{"compound": "AlMe2Cl adsorbed on the bare AlN(10-10) surface", "system": "molecular adsorption, coverage 1.08 nm⁻²", "method": "r2SCAN+rVV10", "remark": "at best metastable, as a reacted form is lower in r2SCAN+rVV10", "shortest adsorbate–surface Cl–Al distance [Å]": 2.36, "shortest adsorbate–surface C–Al distance [Å]": 2.09, "shortest adsorbate–surface Al–N distance [Å]": 1.82, "largest adsorption-induced change in Al-C bond length [Å]": 0.335, "largest adsorption-induced change in Al-Cl bond length [Å]": 0.244, "largest adsorption-induced change in C-H bond length [Å]": 0.015}